rhombohedral WS2, -2.4% uniaxial deformation along [1-100], cell otherwise fixed; HSE06+D3; calculated energy band gap: 1.74 eV [experiment: unstrained WS2 (3R, R3m): optical gap = 2.07 eV]
CsNaMg2As2 (space group P4mm); hybrid DFT (HSE06); calculated energy band gap: 1.39 eV
CsLaTe2 (space group R3m), +2.4% uniaxial strain along [11-20]; DSH; calculated energy band gap: 2.83 eV
AgGaTe2 (space group P-4m2); MN15-L; calculated energy band gap: 0.24 eV [experiment: AgGaTe2 (chalcopyrite, I-42d): band gap = 1.35 eV]
SrMgIn2 (space group Fm-3m); sX-LDA; calculated energy band gap: 0.00 eV
La2CuZnAl6 (space group P4mm); hybrid DFT (HSE06); calculated energy band gap: 0.00 eV
LiAg3I4 (space group I-42m); r2SCAN+D3(BJ); calculated energy band gap: 2.43 eV
AgGa3As2Se2 (space group P-4m2), -1.2% (110) biaxial strain; hybrid DFT (HSE06); calculated energy band gap: 0.90 eV
InGaAl2P4 (space group Amm2); MGGAC; calculated energy band gap: 2.15 eV
AlInO2 (space group I4mm); DFT (r2SCAN); calculated energy band gap: 2.91 eV
InZn4Al2 (space group C2/m); optPBE-vdW; calculated energy band gap: 0.00 eV
SrGaSi (space group P-6m2); hybrid DFT (HSE06); calculated energy band gap: 0.00 eV